Task: estimate the DFT-HSE06 result for Ru2Ni4Al2C [P4/mmm].
Answer: calculated VBM–CBM gap 0.00 eV

Q: What does DFT-HSE06 give for FeCoNi2 [P4/mmm]?
A: The calculated VBM–CBM gap is 0.00 eV.

Task: estimate the DFT-r2SCAN result for WMoRuRh [P4/mmm] ((2+2) SL).
Answer: calculated VBM–CBM gap 0.00 eV

Q: What does OFR2 give for PtSi$_{2}$ [Fm$\bar{3}$m]?
A: The calculated VBM–CBM gap is 0.00 eV.

Q: What does DFT-PBEsol give for BaSrCaMg [Pm] (2 + 2 superlattice)?
A: The calculated VBM–CBM gap is 0.00 eV.

Task: estimate the MGGAC result for ZrSnSi2O8 [I-4] (1 + 1 superlattice).
Answer: calculated VBM–CBM gap 4.21 eV

Q: What does DFT-r2SCAN give for TaAu$_{4}$Ag [P4/mmm]?
A: The calculated VBM–CBM gap is 0.00 eV.

Task: estimate the DFT-HSE06 result for TaNb2In [P2/m] (1 + 1 superlattice).
Answer: calculated VBM–CBM gap 0.00 eV

Q: What does DFT-HSE06 give for Pd$_{2}$Pt$_{2}$NiCu$_{3}$ [P4mm] ((1+1) SL)?
A: The calculated VBM–CBM gap is 0.00 eV.

Task: estimate the DFT (LDA) result for CuAgP2N4 [I-4] (1 + 1 superlattice).
Answer: calculated VBM–CBM gap 2.01 eV

Q: What does DFT-HSE06 give for Hf3Zr3FeSe2 [P31m] (2 + 2 superlattice)?
A: The calculated VBM–CBM gap is 0.00 eV.

Task: estimate the HSEsol result for Hf$_{2}$Fe$_{2}$Ir$_{2}$AlGa [P$\bar{4}$m2] ((1+1) SL).
Answer: calculated VBM–CBM gap 1.23 eV

Task: estimate the DFT-HSE06 result for LaCuHgAu [C2/m] ((2+2) SL).
Answer: calculated VBM–CBM gap 0.00 eV

Task: estimate the HISS result for FeAuGa$_{2}$ [Pmma].
Answer: calculated VBM–CBM gap 0.00 eV

Q: What does DFT-HSE06 give for Ti$_{2}$CO [P4/mmm]?
A: The calculated VBM–CBM gap is 0.00 eV.

Task: estimate the BEEF-vdW result for TiNbAl$_{2}$ [P4/mmm] ((3+3) SL).
Answer: calculated VBM–CBM gap 0.00 eV

Q: What does DFT-HSE06 give for Mg$_{2}$ZrTiO$_{6}$ [R3] ((2+2) SL)?
A: The calculated VBM–CBM gap is 5.24 eV.

Task: estimate the SOGGA11-X result for Ca2ZrSiO6 [P4/mmm] (1 + 1 superlattice).
Answer: calculated VBM–CBM gap 7.47 eV

Q: What does BLYP give for Mo$_{3}$Mg [Pm$\bar{3}$n]?
A: The calculated VBM–CBM gap is 0.00 eV.

Q: What does HSE12s give for CuAgSc$_{2}$S$_{4}$ [P222$_{1}$] ((2+2) SL)?
A: The calculated VBM–CBM gap is 2.60 eV.

Task: estimate the vdW-DF-C09 result for La$_{2}$Rh$_{2}$Pd$_{2}$BiSbAs$_{2}$ [P4mm] ((1+1) SL).
Answer: calculated VBM–CBM gap 0.00 eV

Task: estimate the HSE06+D3(BJ) result for a two-dimensional structure of Ti$_{2}$PSe$_{2}$ (two monolayers in the same orientation, selenium above phosphorus).
Answer: calculated VBM–CBM gap 0.00 eV

Q: What does DFT-HSE06 give for AgCuCdSnSe$_{2}$S$_{2}$ [P$\bar{4}$] ((2+2) SL)?
A: The calculated VBM–CBM gap is 0.85 eV.

Q: What does DFT-HSE06 give for NaAgCdSeS [P3m1] (3 + 3 superlattice)?
A: The calculated VBM–CBM gap is 0.64 eV.